Calculated properties

* PH3 on Si(100)(2×1) with a single NH2 and a single H on each dimer, the NH2 groups aligned on one side of the row, molecular adsorption, coverage 0.85 nm⁻²: HSE06-D3//r2SCAN+rVV10 (remark: not checked against measurements) E_ad (negative values indicate attraction to the surface) -0.28 eV
* Li_i in amorphous Ta3N5, E_F = E_g/2 above the VBM: PBEsol on r2SCAN geometries (remark: not checked against measurements; a learned potential made the glass) thermodynamically stable charge state 1 e
* a-InGaZnO4 obtained at a quenching rate of 270 K ps⁻¹, Ga atom (bonded to 5 O; to 4 O without the defect; 3.85 Å from the defect) at an O vacancy holding one H (charge -1; as H on metal; the missing O was bonded to 1 In, 1 Ga and 1 Zn; nearest metals Zn at 1.6 Å, In at 2.0 Å, Ga at 2.5 Å, Zn at 3.1 Å and Zn at 3.5 Å): r²SCAN (remark: such values missed their lab check; a learned potential made the glass; it may ionize in a larger cell; metals trap two of the electrons, and in HSE06 such forms are almost never as stable as charge +1; includes a lasting rearrangement of the glass; the sign means little, as η is near 1) NQCC C_Q for Ga-71 -16.5 MHz, quadrupolar asymmetry 1
* the 180° domain wall on (21-30) in wurtzite CuI, an IDB* with a kink every 2½ cells, whose step moves those kinks, at +3% biaxial strain across the polar axis: HSE06 on r2SCAN+rVV10 geometries (remark: not checked against measurements; small changes of the gap are unreliable) calculated VBM–CBM gap (of a single domain, on the supercell's k-mesh) 2.60 eV, calculated VBM–CBM gap (with the walls, on the supercell's k-mesh) 2.57 eV, VBM position relative to the single-domain VBM -0.03 eV, conduction band edge relative to a single domain's -0.06 eV
* rock-salt MgO with 4 Be for Mg in 16 formula units, one quasi-random cell, (001) film at -2% biaxial strain, space group P1, pseudocubic axes a ≤ b: r2SCAN+rVV10 (remark: not checked against measurements) lattice constant a 4.060 Å, length of lattice vector b 4.068 Å, cell length c 4.239 Å, V_f.u. 17.48 Å^3, max. cell-angle deviation from 90° 1.5 degrees
* cubic W (space group Im-3m), unsupported nanowire of diameter 1.04 nm with its axis along [110], made, 24 atoms/cell, 300 K, I ∥ wire axis: r²SCAN (remark: not checked against measurements; magnetic here, unlike the bulk, perhaps spuriously) G_ball 7.78 G₀, ballistic Landauer conductance per cross-sectional area G/A 0.706 ×10¹⁵ S/m², ballistic conductance per unit area relative to bulk 0.892, conductivity normalised by its bulk value at the same constant τ 0.367, percentage of ballistic conductance from the spin channel that dominates transport 57 %
* gaseous CS2, name: carbon disulfide: ωB97X-D3(BJ) center–ligand internuclear distance R(C–S) 1.546 Å, θ(S–C–S) 180 degrees
* isolated system of one neutral oxygen atom and one neutral lutetium atom, lowest potential curve found, separated-atom asymptote set to zero: scalar-relativistic MP2 (remark: not checked against measurements) two-body interaction energy at 0.2 Å separation 8986.5 eV, two-body interaction energy at 0.25 Å separation 5473.2 eV, two-body interaction energy at 0.3 Å separation 3552.4 eV, two-body interaction energy at 0.35 Å separation 2372.9 eV, two-body interaction energy at 0.4 Å separation 1625.9 eV, two-body interaction energy at 0.45 Å separation 1146.3 eV
* gas-phase dissociation Cu(acac)(PF3) → Cu(PF3) + acac, acac: acetylacetonato: r2SCAN-D4//ωB97X-D3(BJ) (remark: not checked against measurements) bond dissociation energy (BDE) at 0 K 4.61 eV
* pseudomorphic W film on Ir(110): rev-vdW-DF2 (remark: the same calculation in r2SCAN+rVV10 missed its lab check on wetting) incremental formation energy per atom of layer 1 vs. unstrained bulk metal (negative values indicate wetting) -0.11 eV, energy per atom to add ML 2, referenced to strain-free bulk metal 0.48 eV, energy per atom to add ML 3, referenced to strain-free bulk metal 0.26 eV, excess surface energy of the monolayer-covered substrate over the bare substrate, bulk-metal reference -0.17 J/m², monolayer binding energy per adatom, relative to atoms in vacuum, for the first ML (> 0 if bound) 8.84 eV, first-monolayer subsurface energy relative to the surface overlayer, per atom (negative if burial is favoured) -0.71 eV
* reaction Mo(N(CH3)2)2(NH2)* → Mo(N(CH3)2)(NH2)* + N(CH3)2* on Mo/N-terminated β-Mo2N(001): rev-vdW-DF2 (remark: this method missed its lab check) activation energy (E_a) relative to the adsorbed reactant state 0.53 eV
* splitting of adsorbed CO into C and O adatoms on Co/Si-terminated CoSi2(110): harmonic transition-state theory on rev-vdW-DF2 (remark: this method missed its lab check on barriers; a much lower path may exist) log10 of the forward rate constant in s⁻¹ at 200 °C -9.5, log10 of the forward rate constant in s⁻¹ at 300 °C -5.8, log10 of the forward rate constant in s⁻¹ at 400 °C -3.2, log10 of the backward rate constant in site⁻¹ s⁻¹ at 300 °C and unit coverages -5.7, log10 of the reactive sticking probability at 300 °C -7.0
* reaction MoCl4(g) + CH3OH(g) → Mo(s) + CO(g) + 4 HCl(g): CCSD(T) with measured sublimation enthalpies ΔH_298K for the reaction 0.31 eV
* RuCl2(CO)3* → RuCl2(CO)2* + CO* on Ru/Si-terminated RuSi(110) with the CsCl structure: optB88-vdW//rev-vdW-DF2 (remark: the same calculation in rev-vdW-DF2 missed its lab check) activation energy (E_a) relative to the adsorbed reactant state 0.44 eV, E_TS relative to the gas-phase reactant -2.65 eV
* monoclinic ordered Sc0.125Al0.875N (space group Cm), substitutional P on the Al site, ordered compound, not a random alloy, Wyckoff site 2a, 4 × N at d_avg = 1.91 Å: r2SCAN with HSE06 band edges (remark: a charge may not be stable; an unsure finite-size correction; the host's gap may be too narrow) (−4/−2) thermodynamic transition level above the valence band edge 5.23 eV, (−4/−2) thermodynamic transition level below the conduction band edge 0.11 eV
* uptake of H⁺ and Cl⁻ ions by the [WO2Cl(OH)2(H2O)]⁻ anion in aqueous medium to form [WO2Cl2(OH)(H2O)]⁻ plus H2O: ωB97M-V/SMD//B3LYP-D4 with 12 explicit outer waters plus a DLPNO-CCSD(T) correction found without them (remark: not checked against measurements, and ωB97M-V/SMD's mean absolute error on binding constants is 1.8 log units) log K at 25 °C -1.2